{"formula": "free-standing ZrO2 slab (parent phase: polar orthorhombic Pca21, orientation: (011), cation layers: 7)", "case": "polar axis c, bare", "xc": "r2SCAN+rVV10", "remark": "the same calculation in HSE06 missed its lab check; it may have no barrier to the lower form; only metastable; the k-mesh can miss a band edge", "bulk-referenced ionization potential of the positively polarized surface [eV]": 5.43, "bulk-based ionization potential (IP) of the negative polar face [eV]": 7.05}
{"formula": "a free-standing (010) film of 6 cation layers cut from monoclinic (P21/c) HfO2", "case": "with 2 HCl taken up on each face per 26 Å² cell", "xc": "HSE06 on r2SCAN+rVV10 geometries", "remark": "this method missed its lab check; sensitive to the arrangement of H; the k-mesh can miss a band edge", "bulk-referenced ionization potential (average of the two surfaces) [eV]": 9.19}
{"formula": "3-cation-layer α-Al2O3(11-20) slab (corundum, R-3c) in vacuum", "case": "indexed on a 4.8 × 4.8 × 13.0 Å cell, bare", "xc": "HSE06 on r2SCAN+rVV10 geometries", "remark": "this method missed its lab check; it may have no barrier to the lower form; only metastable; the k-mesh can miss a band edge", "bulk-referenced ionization potential (average of the two surfaces) [eV]": 9.64}
{"formula": "a free-standing (101) film of 6 cation layers cut from rutile (P42/mnm) TiO2", "case": "2×1 cell, with 2 × (O replaced by 2 F) on each face per 50 Å² cell", "xc": "r2SCAN+rVV10", "remark": "not checked against measurements; the k-mesh can miss a band edge", "two-surface average ionization energy (IE) [eV]": 8.26, "electron affinity χ (two-surface average) [eV]": 5.83, "calculated bandgap (counting any surface states) [eV]": 2.4}
{"formula": "free-standing Hf0.5Zr0.5O2 slab (parent phase: polar orthorhombic Pca21, orientation: (001), cation layers: 6)", "case": "polar axis c, Hf and Zr in alternate planes, with 1 HCl taken up on each face per 26 Å² cell, faces named by its polarization as cut", "xc": "r2SCAN+rVV10", "remark": "not checked against measurements; the film left that phase as it relaxed, and what it became depends on the search; sensitive to the arrangement of H; the k-mesh can miss a band edge", "ionization potential of the positively poled surface [eV]": 8.34, "ionization energy of the negative polar surface [eV]": 8.33, "electron affinity of the positive polar surface [eV]": 4.29, "Eea (negatively polarised face) [eV]": 4.29, "calculated bandgap (counting any surface states) [eV]": 4.0}
{"formula": "c-CeO2(110) (fluorite, Fm-3m, free-standing slab, 5 cation layers)", "case": "bare", "xc": "r2SCAN+rVV10", "remark": "not checked against measurements; the k-mesh can miss a band edge", "two-surface average ionization energy (IE) [eV]": 5.03, "electron affinity χ (two-surface average) [eV]": 3.29, "calculated bandgap (counting any surface states) [eV]": 1.8}
{"formula": "a free-standing (11-20) film of 10 cation layers cut from wurtzite (P63mc) ZnO", "case": "with 1 HF taken up on each face per 29 Å² cell", "xc": "one-shot HSE06 on r2SCAN+rVV10 orbitals and geometries", "remark": "not checked against measurements; sensitive to the arrangement of H; the k-mesh can miss a band edge", "two-surface average ionization energy (IE) [eV]": 8.21, "electron affinity χ (two-surface average) [eV]": 5.34, "calculated bandgap (counting any surface states) [eV]": 2.9}
{"formula": "freestanding (10-10)-oriented film of wurtzite GaN (P63mc, 6 cation layers thick)", "case": "2×1 cell, with 1 NH3 taken up on each face per 33 Å² cell", "xc": "one-shot HSE06 on r2SCAN+rVV10 orbitals and geometries", "remark": "not checked against measurements; sensitive to the arrangement of H; the k-mesh can miss a band edge", "two-surface average ionization energy (IE) [eV]": 5.95, "electron affinity χ (two-surface average) [eV]": 2.75, "calculated bandgap (counting any surface states) [eV]": 3.2}